Calculated properties

1. amorphous HfO2 with 6.7 OH per nm², reaction O-[C3H9Si]* + MoO2Cl2 → O-MoOCl2(O[C3H9Si])* at a full inhibitor layer of (dimethylamino)trimethylsilane (bound by SiMe3(NMe2) + H* → SiC3H9* + C2H7N; 2.5 per nm²), 1.19 nm² cell, gas at 10 Pa: transition-state theory on HSE06-D3(BJ)//r2SCAN+rVV10 (remark: not checked against measurements; an unconfirmed saddle; one patch of a glass that a learned potential made; with estimated vibrations) common logarithm of the forward reaction rate coefficient (per second, from the adsorbed state) at 400 °C -0.6
2. gas-phase dissociative electron attachment e⁻ + Mo(CO)3(CNMe) → Mo(CO)2(CNMe)⁻ + CO, CNMe: methyl isocyanide: PBE0-D3(BJ)//ωB97X-D3(BJ) (remark: not checked against measurements) thermochemical threshold at 0 K 0.95 eV
3. Si, complex of interstitial F and substitutional S, charge +1, C1 symmetry, local vibrational mode: the only one, mainly a stretch of Si-F: DFT-r2SCAN KE(defect F)/KE(mode) 0.63, mode KE fraction on one Si (1.62 Å from defect F) 0.36, vibration angle of the defect's F atom from a ⟨111⟩ direction 6 deg
4. amorphous indium gallium zinc oxide with an atomic ratio of In:Ga:Zn = 1:3:6, Zn atom (bonded to 5 O; to 4 O without the defect; 2.51 Å from the defect) at interstitial H (charge +1; as a hydroxyl; nearest metals Zn at 2.4 Å, Zn at 2.5 Å, Zn at 2.6 Å, Zn at 2.8 Å and Zn at 2.9 Å): LAK on r2SCAN geometries (remark: such values missed their lab check; a learned potential made the glass; includes a lasting rearrangement of the glass) ⁶⁷Zn quadrupole coupling constant (C_Q) 21.8 MHz
5. gas-phase dissociative ionization e⁻ + InMeBr → InBr + CH3⁺ + 2 e⁻: r2SCAN-D4//ωB97X-D3(BJ) (remark: not checked against measurements) thermochemical threshold at 0 K 10.75 eV
6. a-InGaO (In:Ga = 1:1), O atom (neighbours Ga at 1.82 Å (which has 4 O), In at 2.13 Å (5 O), In at 2.34 Å (6 O); 3.25 Å from the defect) at an O vacancy holding two H (charge 0; as two H on metals; the missing O was bonded to 2 In and 1 Ga; nearest metals Ga at 1.9 Å, In at 2.1 Å, In at 2.2 Å, Ga at 3.6 Å and In at 3.7 Å): DFT-r2SCAN (remark: not checked against measurements; a learned potential made the glass; with the core hole its sign may differ) initial-state O 1s binding energy relative to the average for oxygen in the defect-free film -0.20 eV, O 1s binding energy shift in the initial-state approximation, relative to the same atom without the defect 0.43 eV
7. beta-Si3N4 [P63/m], interstitial Si, charge -2, Cs symmetry, atom: the defect's Si, with 2 N and 4 Si as neighbours: HSE06 at r2SCAN's lattice Einstein frequency along the stiffest axis (all other atoms fixed) 424 cm^-1
8. amorphous indium gallium zinc oxide with an atomic ratio of In:Ga:Zn = 4:2:3, O atom (bonded to 4 In; 3.71 Å from the defect) at an O vacancy (charge 0; the missing O was bonded to 1 In and 2 Ga; nearest metals Ga at 1.5 Å, In at 1.7 Å, Ga at 2.9 Å, In at 3.0 Å and Zn at 3.2 Å): DFT-r2SCAN (remark: not checked against measurements; a learned potential made the glass; with the core hole its sign may differ) initial-state O 1s binding energy relative to the average for oxygen in the defect-free film -0.13 eV, O 1s binding energy shift in the initial-state approximation, relative to the same atom without the defect -0.30 eV